Ge5Si11 (Cm) by r²SCAN => root-mean-square displacement of germanium atoms along a at 298 K 0.078 angstrom, root mean square displacement (RMSD) of Ge along the crystallographic b axis at 298 K 0.081 angstrom, rms vibrational amplitude of germanium in the c direction at 298 K 0.080 angstrom, root-mean-square displacement of silicon atoms along a at 298 K 0.077 angstrom, root mean square displacement (RMSD) of Si along the crystallographic b axis at 298 K 0.081 angstrom, rms vibrational amplitude of silicon in the c direction at 298 K 0.080 angstrom
Y₅Si₃ (P6₃/mcm) by r²SCAN => rms vibrational amplitude of yttrium in the c direction at 298 K 0.092 angstrom, u_rms,⊥c(Y, 298 K) 0.086 angstrom, rms vibrational amplitude of silicon in the c direction at 298 K 0.113 angstrom, u_rms,⊥c(Si, 298 K) 0.076 angstrom
ordered CaSe₀.₂₅S₀.₇₅ (P2/c) by r²SCAN => root-mean-square displacement of calcium atoms along a at 298 K 0.091 angstrom, root mean square displacement (RMSD) of Ca along the crystallographic b axis at 298 K 0.091 angstrom, rms vibrational amplitude of calcium in the c direction at 298 K 0.091 angstrom, root-mean-square displacement of selenium atoms along a at 298 K 0.085 angstrom, root mean square displacement (RMSD) of Se along the crystallographic b axis at 298 K 0.085 angstrom, rms vibrational amplitude of selenium in the c direction at 298 K 0.086 angstrom
CoFeF4 (P21/c) by r2SCAN+U => root-mean-square displacement of cobalt atoms along a at 298 K 0.081 angstrom, root mean square displacement (RMSD) of Co along the crystallographic b axis at 298 K 0.086 angstrom, rms vibrational amplitude of cobalt in the c direction at 298 K 0.081 angstrom, root-mean-square displacement of iron atoms along a at 298 K 0.084 angstrom, root mean square displacement (RMSD) of Fe along the crystallographic b axis at 298 K 0.087 angstrom, rms vibrational amplitude of iron in the c direction at 298 K 0.084 angstrom
Na₂AgP₂O₇ (C2/c) by r²SCAN => root-mean-square displacement of phosphorus atoms along a at 298 K 0.090 angstrom, root mean square displacement (RMSD) of P along the crystallographic b axis at 298 K 0.088 angstrom, rms vibrational amplitude of phosphorus in the c direction at 298 K 0.092 angstrom, root-mean-square displacement of oxygen atoms along a at 298 K 0.115 angstrom, root mean square displacement (RMSD) of O along the crystallographic b axis at 298 K 0.121 angstrom, rms vibrational amplitude of oxygen in the c direction at 298 K 0.123 angstrom
LiBaMnO₃ (Cmcm) by r2SCAN+U => root-mean-square displacement of manganese atoms along a at 298 K 0.067 angstrom, root mean square displacement (RMSD) of Mn along the crystallographic b axis at 298 K 0.074 angstrom, rms vibrational amplitude of manganese in the c direction at 298 K 0.070 angstrom, root-mean-square displacement of oxygen atoms along a at 298 K 0.085 angstrom, root mean square displacement (RMSD) of O along the crystallographic b axis at 298 K 0.126 angstrom, rms vibrational amplitude of oxygen in the c direction at 298 K 0.091 angstrom
RhSnSbO₆ (P4₂nm) by r²SCAN => rms vibrational amplitude of rhodium in the c direction at 298 K 0.044 angstrom, u_rms,⊥c(Rh, 298 K) 0.049 angstrom, rms vibrational amplitude of tin in the c direction at 298 K 0.047 angstrom, u_rms,⊥c(Sn, 298 K) 0.055 angstrom, rms vibrational amplitude of antimony in the c direction at 298 K 0.045 angstrom, u_rms,⊥c(Sb, 298 K) 0.052 angstrom
LaRhO₃ (Pnma) by r²SCAN => root-mean-square displacement of oxygen atoms along a at 298 K 0.085 angstrom, root mean square displacement (RMSD) of O along the crystallographic b axis at 298 K 0.082 angstrom, rms vibrational amplitude of oxygen in the c direction at 298 K 0.080 angstrom
BaSnTeO6 (P-31c) by r²SCAN => rms vibrational amplitude of barium in the c direction at 298 K 0.079 angstrom, u_rms,⊥c(Ba, 298 K) 0.103 angstrom, rms vibrational amplitude of tin in the c direction at 298 K 0.089 angstrom, u_rms,⊥c(Sn, 298 K) 0.067 angstrom, rms vibrational amplitude of tellurium in the c direction at 298 K 0.081 angstrom, u_rms,⊥c(Te, 298 K) 0.065 angstrom
MgSn₂O₅ (Cmcm) by r²SCAN => root-mean-square displacement of oxygen atoms along a at 298 K 0.099 angstrom, root mean square displacement (RMSD) of O along the crystallographic b axis at 298 K 0.075 angstrom, rms vibrational amplitude of oxygen in the c direction at 298 K 0.076 angstrom
Ba₄PtTi₂O₁₀ (Cmce) by r²SCAN => root-mean-square displacement of titanium atoms along a at 298 K 0.066 angstrom, root mean square displacement (RMSD) of Ti along the crystallographic b axis at 298 K 0.072 angstrom, rms vibrational amplitude of titanium in the c direction at 298 K 0.068 angstrom, root-mean-square displacement of oxygen atoms along a at 298 K 0.094 angstrom, root mean square displacement (RMSD) of O along the crystallographic b axis at 298 K 0.092 angstrom, rms vibrational amplitude of oxygen in the c direction at 298 K 0.103 angstrom
ordered Sc₁.₅Al₀.₅N (P6₃/mmc) by r²SCAN => rms vibrational amplitude of scandium in the c direction at 298 K 0.062 angstrom, u_rms,⊥c(Sc, 298 K) 0.059 angstrom, rms vibrational amplitude of aluminum in the c direction at 298 K 0.069 angstrom, u_rms,⊥c(Al, 298 K) 0.132 angstrom, rms vibrational amplitude of nitrogen in the c direction at 298 K 0.068 angstrom, u_rms,⊥c(N, 298 K) 0.063 angstrom
Sr₂Cu(PO₄)₂ (C2/m) by r²SCAN => root-mean-square displacement of strontium atoms along a at 298 K 0.083 angstrom, root mean square displacement (RMSD) of Sr along the crystallographic b axis at 298 K 0.095 angstrom, rms vibrational amplitude of strontium in the c direction at 298 K 0.090 angstrom, root-mean-square displacement of copper atoms along a at 298 K 0.078 angstrom, root mean square displacement (RMSD) of Cu along the crystallographic b axis at 298 K 0.069 angstrom, rms vibrational amplitude of copper in the c direction at 298 K 0.097 angstrom
Na5Pr4Ge4O16F (I-4) by r²SCAN => rms vibrational amplitude of oxygen in the c direction at 298 K 0.102 angstrom, u_rms,⊥c(O, 298 K) 0.102 angstrom, rms vibrational amplitude of fluorine in the c direction at 298 K 0.144 angstrom, u_rms,⊥c(F, 298 K) 0.099 angstrom
Rb₂C₂O₄ (Pbam) by r²SCAN => root-mean-square displacement of oxygen atoms along a at 298 K 0.131 angstrom, root mean square displacement (RMSD) of O along the crystallographic b axis at 298 K 0.133 angstrom, rms vibrational amplitude of oxygen in the c direction at 298 K 0.196 angstrom
TaB (Cmcm) by r²SCAN => root-mean-square displacement of tantalum atoms along a at 298 K 0.043 angstrom, root mean square displacement (RMSD) of Ta along the crystallographic b axis at 298 K 0.041 angstrom, rms vibrational amplitude of tantalum in the c direction at 298 K 0.040 angstrom, root-mean-square displacement of boron atoms along a at 298 K 0.058 angstrom, root mean square displacement (RMSD) of B along the crystallographic b axis at 298 K 0.063 angstrom, rms vibrational amplitude of boron in the c direction at 298 K 0.059 angstrom